First-principles data

crystal & space group & case & theory & remark & result \\
\hline
Mo2SSe3 & P3m1 & neutral S-on-Mo antisite (next to 3 S and 3 Se), under -1% of biaxial strain in the (0001) plane, 24-atom cell & PBE+D3(BJ) & doubtful: the moment doesn't fit the electron count, so bands are partly filled on this k-mesh & total magnetic moment per cell 0.552 μ_B; maximum atom-resolved spin moment 0.077 μ_B \\
ZrSnS$_{4}$ & P2/m & - & r2SCAN+D3(BJ) & - & formation enthalpy -1.17 eV atom⁻¹ \\
WMoSe$_{3}$Te & P3m1 & W-site Ta (TaW), 1/4 substitution & GGA-PBE & doubtful: the moment doesn't fit the electron count, so bands are partly filled on this k-mesh & total magnetic moment per cell 0.622 μ_B; maximum atom-resolved spin moment 0.146 μ_B \\
Li$_{4}$PCl & R$\bar{3}$m & (11$\bar{2}$0) surface plane, film 6.3 angstroms in thickness & PBE0@PBE & - & calculated band-gap energy 2.64 eV \\